DFT results

Rb2FCl (Pma2) (-1.5% uniaxial strain along [100], other dimensions held) was studied in DFT-PBE, where its electron effective mass equals 0.49 m_e.